Simulation summary

Within PBEsol, monolayer In2Se2Te in the α-In2Se3 structure with atomic sequence Se–In–Te–In–Se from bottom to top (with sixfold metals and the middle anion centred (AbCaB), on the polar form's lattice) (remark: not checked against measurements; rough, as the gap is nearly or fully closed; the gap closes away from the polar form, so it's sensitive to the k-mesh) is found to have a ΔE relative to the polar phase of -42.71 meV per 5-atom cell.
Within r2SCAN+rVV10, monolayer Ga2SeTe2 in the α-In2Se3 structure with atomic sequence Te–Ga–Se–Ga–Te from bottom to top (second-lowest form kept from a search in a 1×1 cell, on the polar form's lattice, space group Cm) (remark: not checked against measurements; the gap closes away from the polar form, so it's sensitive to the k-mesh; the polar form has no barrier to reversal; only roughly relaxed, and may have returned to the polar or another known form) is found to have a ΔE relative to the polar phase of -101.00 meV per 5-atom cell.